Within GGA-PBEsol, ordered Si0.5Sn0.25Ge0.25 (Cc) (+1% uniaxial deformation along [001]) is found to have a lowest optical-branch frequency at the BZ center (negative for an imaginary mode) of 69.47 cm⁻¹. Within GGA-PBEsol, In3PAsSb (Cm) is found to have a lowest optical-branch frequency at the BZ center (negative for an imaginary mode) of 43.86 cm⁻¹, a direction-averaged lattice contribution to the thermal conductivity at room temperature of 11.67 W m-1 K-1 and an isotropic average of the lattice thermal conductivity tensor at room temperature in the absence of isotopic disorder of 11.70 W m-1 K-1. Within Stillinger-Weber (force field), Cd4ZnSe2Te3 (Imm2) is found to have a lowest optical-branch frequency at the BZ center (negative for an imaginary mode) of 42.14 cm⁻¹. Sn4S7O (P1) was studied in r²SCAN, where its lowest optical-branch frequency at the BZ center (negative for an imaginary mode) equals 35.30 cm⁻¹, its average ε_∞ equals 5.040 and its direction-averaged n(0) equals 2.245.